formula	system	theory	remark	core-level Zn 2p3/2 binding energy (from the vacuum level of the adsorbate-free surface, calibrated to one measured line) [eV]
wurtzite ZnO(10-10) fluorinated to 11.9 F/nm²	surface Zn atom (bonded to 3 F and O, and to O of the adsorbate; 1.3 Å below the adsorbate-free surface's top heavy atom) beside intact adsorbed acetic acid, at a coverage of 0.75/nm²	PBEsol ΔSCF on r2SCAN+rVV10 geometries	its lab check passed, but had no case like this; the surface is metastable, as it has a lower form; its calibration, in a metal, may not carry over	1028.10
hydroxylated (111) surface of bixbyite-type Y2O3 with a bridging OH coverage of 3.1 nm⁻²	Zn atom (in C2H5Zn; bonded to C, and to 2 O of the surface) of the adsorbed product of the step O-H* + ZnEt2 → O-ZnEt* + C2H6, at a coverage of 0.52/nm²	PBEsol ΔSCF on r2SCAN+rVV10 geometries	its lab check passed, but had no case like this; its calibration, in a metal, may not carry over; the product may have lower forms	1025.88
amorphous InGaZnO4 with a surface OH density of 6.9 nm⁻²	surface Zn atom (bonded to 4 O; 2.6 Å below the adsorbate-free surface's top heavy atom) beside intact adsorbed (3-dimethylaminopropyl)dimethylindium, at a coverage of 0.86/nm²	HSE06 ΔSCF on r2SCAN+rVV10 geometries	its lab check passed, but had no case like this; one small patch, and a learned potential made the glass; the surface is metastable, as it has a lower form; partly dissociated, with a bond stretched by over 18%; its calibration, in a metal, may not carry over; a bond of the surface opens	1025.91
bare InP(110)	Zn atom (in C2H5Zn; bonded to C, and to P of the surface) of the adsorbed product of the step ZnEt2 → ZnEt* + Et*, coverage 0.68 per nm²	PBEsol ΔSCF on r2SCAN+rVV10 geometries	its lab check passed, but had no case like this; its calibration, in a metal, may not carry over; the product may have lower forms	1027.36